Computed values

formula & space group & functional & result \\
\hline
Zn2Al2S5 & P2_1 & r2SCAN meta-GGA & calculated band gap 3.7 eV \\
NaLiBe3O4 & I4_1/a & HSE06 hybrid DFT & calculated minimum direct energy gap 7.87 eV \\
(121) Na2BeSiSe4 surface & I-4 & r2SCAN meta-GGA & E_surf 0.4 J/m2 \\
Y7ThN8 & Fm-3m & r2SCAN meta-GGA & surface energy for the energetically favored orientation and termination 1.02 J/m2; electron work function for the energetically most favorable surface orientation and termination 1.60 eV \\
Mg3Hf5O13 & P1 & r2SCAN meta-GGA & total magnetic moment per atom 0.0 μB/atom \\
(101) TiFeNi4Al2 surface & P4/mmm & r2SCAN meta-GGA & E_surf 2.2 J/m2 \\
Na2Te2O7 & Imma & r2SCAN meta-GGA & elastic shear modulus 81 GPa; elastic modulus 196 GPa \\
PbSc2S4 & Cmcm & r2SCAN meta-GGA & average surface energy of the equilibrium crystal shape 0.51 J/m2; fraction of the Wulff shape covered by the predominant {hkl} family 32 %; flatness of the crystal's equilibrium form 1.22; elongation of the equilibrium morphology 1.08; Wulff shape sphericity Ψ 0.90; 5 nm particle formation energy -1.659 eV atom⁻¹ \\